Within r2SCAN, a neutral Ti vacancy in Ba2ZrTiO6 (Fm-3m) (Ti-rich) is found to have a change of net moment of 0.0 μB.

Within r2SCAN, a neutral Te monovacancy in Pd8Te (No. 139) (Te-rich) is found to have a defect formation energy of 2.5 eV.